Within HSE06 on r²SCAN geometries, an H atom (neighbours In at 1.72 Å (which has 4 O); nearest O at 2.83 and 2.94 Å) at interstitial H (charge -1; as H on metal; nearest metals In at 1.7 Å, Zn at 3.2 Å, Ga at 3.4 Å, Ga at 3.7 Å and Zn at 3.8 Å) in amorphous InGaZnO4 with a low mass density of 4.75 g cm⁻³ (remark: such values missed their lab check, which had only other elements; a learned potential made the glass; usually not the lowest form at this charge) is found to have a quadrupole coupling C_Q of ²H of 0.061 MHz and a field-gradient asymmetry η of 0.05.